{"formula": "AbbA AbbA stacking of a parallel GaS bilayer", "case": "under a normal load of 2 GPa, stacking sequence read from the bottom, uppercase = anion", "xc": "optB86b-vdW", "remark": "not checked against measurements", "energy (enthalpy) referenced to the AbbA BccB stacking [meV per unit cell]": 147.49, "vertical distance between the nearest atomic planes of adjacent layers [Å]": 3.440}